According to rMS-RPBEl, tetragonal Pt₄Ti₃ (space group I4/mmm, #139) has an electronic density of states near the Fermi level (within about 0.2 eV) of 0.682 states/eV per atom.

At the MS-B86bl level, trigonal InCu₂AgCo₂ (space group P3m1, #156) shows an electronic density of states near the Fermi level (within about 0.2 eV) of 0.763 states/eV per atom, a spin polarization around the Fermi energy of -56.02 % and a highest spin magnetic moment among all atomic sites of 1.581 μB.

According to HSE12, orthorhombic Au₃W (space group Pmmn, #59) (+1.5% [010] uniaxial strain, lateral dimensions fixed) has an electronic density of states near the Fermi level (within about 0.2 eV) of 0.697 states/eV per atom.

At the r2SCAN meta-GGA level, rhombohedral AlZnLiBa (space group R3m, #160) shows an electronic density of states near the Fermi level (within about 0.2 eV) of 0.416 states/eV per atom and a mean Fermi velocity ⟨vF⟩ of 4.452 10⁵ m/s.

According to rSCAN, cubic AgY₂Mg (space group Fm3̄m, #225) has an electronic density of states near the Fermi level (within about 0.2 eV) of 0.954 states/eV per atom and a mean Fermi velocity ⟨vF⟩ of 3.321 10⁵ m/s.

According to r2SCAN meta-GGA, MoCl3 (space group Pm-3m) (at 0.5 GPa) has an electronic density of states near the Fermi level (within about 0.2 eV) of 1.169 states/eV per atom and a mean Fermi velocity ⟨vF⟩ of 3.611 10⁵ m/s.

According to MS1, VFeCoGa (space group F-43m) (+1.6% uniaxial strain along [001], other dimensions held) has an electronic density of states near the Fermi level (within about 0.2 eV) of 0.489 states/eV per atom, a mean Fermi velocity ⟨vF⟩ of 2.082 10⁵ m/s, a spin polarization around the Fermi energy of 98.95 %, a highest spin magnetic moment among all atomic sites of 0.821 μB, an E(ε) − E(0) of 1.972 meV atom⁻¹ and a uniaxial stress σ (positive in tension) of 3.632 GPa.

At the r2SCAN meta-GGA level, tetragonal Ti₂Sr₂O₅ (space group P4/mmm, #123) shows an electronic density of states near the Fermi level (within about 0.2 eV) of 0.352 states/eV per atom, a Voigt–Reuss–Hill shear modulus of 84.83 GPa, a Young's modulus E in the Hill approximation of 212.7 GPa, an elastic tensor component C11 of 318.3 GPa, an elastic tensor component C12 of 137.2 GPa and an elastic tensor component C13 of 74.97 GPa.

At the DFT (PBEsol) level, orthorhombic In₃Se (space group Imm2, #44) (lattice fixed to that of In₃Te) shows an electronic density of states near the Fermi level (within about 0.2 eV) of 0.290 states/eV per atom and a mean Fermi velocity ⟨vF⟩ of 8.888 10⁵ m/s.

According to r2SCAN meta-GGA, monoclinic Co₃Pt₂Mn (space group C2/m, #12) has an electronic density of states near the Fermi level (within about 0.2 eV) of 0.696 states/eV per atom, a spin polarization around the Fermi energy of -55.12 % and a highest spin magnetic moment among all atomic sites of 3.813 μB.

At the vdW-DF2 level, hexagonal close-packed tungsten shows an electronic density of states near the Fermi level (within about 0.2 eV) of 1.082 states/eV per atom, a mean Fermi velocity ⟨vF⟩ of 4.810 10⁵ m/s and a total-energy difference E − E_Pm3̄n of 372.4 meV atom⁻¹.

At the HSE06 hybrid DFT level, orthorhombic AlZr₃N (space group Cmcm, #63) (biaxially strained by +1.6% in the (010) plane, cell otherwise fixed) shows an electronic density of states near the Fermi level (within about 0.2 eV) of 0.390 states/eV per atom, an E(ε) − E(0) of 10.09 meV atom⁻¹ and a mean in-plane stress (negative in compression) of 5.650 GPa.

At the DFT (PBEsol) level, Mn2Fe2Pd3 (space group Imm2) (+4.5% shear strain between [100] and [010]) (remark: doubtful) shows an electronic density of states near the Fermi level (within about 0.2 eV) of 0.954 states/eV per atom, a spin polarization around the Fermi energy of 7.74 %, a highest spin magnetic moment among all atomic sites of 2.507 μB, an E(ε) − E(0) of 9.092 meV atom⁻¹ and a shearing stress of 5.118 GPa.

At the DFT-LDA level, tetragonal SnNiCu₂ (space group P4/mmm, #123) shows an electronic density of states near the Fermi level (within about 0.2 eV) of 0.439 states/eV per atom and a mean Fermi velocity ⟨vF⟩ of 7.101 10⁵ m/s.

According to DFT (PBEsol), Pb2CoPO6 (space group Fm-3m) has an electronic density of states near the Fermi level (within about 0.2 eV) of 0.442 states/eV per atom, a spin polarization around the Fermi energy of -90.53 %, a Voigt–Reuss–Hill shear modulus of 62.39 GPa, a Young's modulus E in the Hill approximation of 167.3 GPa, an elastic tensor component C11 of 215.5 GPa and an elastic tensor component C12 of 154.5 GPa.

At the r2SCAN meta-GGA level, monoclinic W₂NbS₆ (space group Cm, #8) shows an electronic density of states near the Fermi level (within about 0.2 eV) of 0.307 states/eV per atom.

At the DFT-LDA level, tetragonal Ag₅Zr (space group P4/mmm, #123) shows an electronic density of states near the Fermi level (within about 0.2 eV) of 0.429 states/eV per atom.

At the DFT-LDA level, cubic OsTa₃ (space group Pm3̄n, #223) (+1.5% [110] uniaxial strain, lateral dimensions fixed) shows an electronic density of states near the Fermi level (within about 0.2 eV) of 0.604 states/eV per atom.

At the r2SCAN meta-GGA level, tetragonal NiRuSi (space group P4/nmm, #129) shows an electronic density of states near the Fermi level (within about 0.2 eV) of 0.520 states/eV per atom, a spin polarization around the Fermi energy of -44.03 % and a highest spin magnetic moment among all atomic sites of 1.186 μB.

According to DFT (PBEsol), rhombohedral Cu₃PtNi₃ (space group R3m, #160) has an electronic density of states near the Fermi level (within about 0.2 eV) of 1.072 states/eV per atom, a spin polarization around the Fermi energy of -43.82 % and a highest spin magnetic moment among all atomic sites of 0.462 μB.

At the r2SCAN meta-GGA level, monoclinic Rh₂Re₂Ba₂As₃P (space group C2, #5) (under 4.5 GPa) shows an electronic density of states near the Fermi level (within about 0.2 eV) of 0.351 states/eV per atom.

At the r2SCAN-L level, tetragonal Ta₃B₂ (space group P4/mbm, #127) (+1.5% [100] uniaxial strain, lateral dimensions fixed) shows an electronic density of states near the Fermi level (within about 0.2 eV) of 0.259 states/eV per atom.

At the DFT (PBEsol) level, monoclinic MoV₈Ta (space group C2/m, #12) shows an electronic density of states near the Fermi level (within about 0.2 eV) of 1.389 states/eV per atom.

According to OFR2, PbSiGe2 (space group Amm2) has an electronic density of states near the Fermi level (within about 0.2 eV) of 0.073 states/eV per atom.

According to DFT (PBEsol), tetragonal BeHg₂Te₃ (space group I4/mmm, #139) has an electronic density of states near the Fermi level (within about 0.2 eV) of 0.473 states/eV per atom, a Voigt–Reuss–Hill shear modulus of 22.17 GPa, a Young's modulus E in the Hill approximation of 59.22 GPa, an elastic tensor component C11 of 93.37 GPa, an elastic tensor component C12 of 53.53 GPa and an elastic tensor component C13 of 38.27 GPa.

At the AM05 level, orthorhombic NiPtCoSi₃ (space group Pmm2, #25) (ε_[100] = -2.4%, uniaxial) shows an electronic density of states near the Fermi level (within about 0.2 eV) of 0.555 states/eV per atom.

At the DFT-LDA level, orthorhombic Bi₂CoZr₂Hf₄ (space group Amm2, #38) shows an electronic density of states near the Fermi level (within about 0.2 eV) of 0.707 states/eV per atom.

At the HSE06 hybrid DFT level, Cu5Zn4Al (space group P4/mmm) shows an electronic density of states near the Fermi level (within about 0.2 eV) of 0.185 states/eV per atom.

At the vdW-DF3-opt2 level, tetragonal PdIr₃La₂Si₄ (space group P4̄m2, #115) shows an electronic density of states near the Fermi level (within about 0.2 eV) of 0.618 states/eV per atom.

At the HSE06 hybrid DFT level, orthorhombic Al₄Pt₂WTi (space group Pmm2, #25) ((001) plane strained biaxially by -1%) shows an electronic density of states near the Fermi level (within about 0.2 eV) of 0.296 states/eV per atom.

According to OFR2, monoclinic MnCoY₂CSi₂ (space group Cm, #8) has an electronic density of states near the Fermi level (within about 0.2 eV) of 0.467 states/eV per atom.

According to DFT-LDA, ReCr8 (space group I4/mmm) has an electronic density of states near the Fermi level (within about 0.2 eV) of 0.846 states/eV per atom.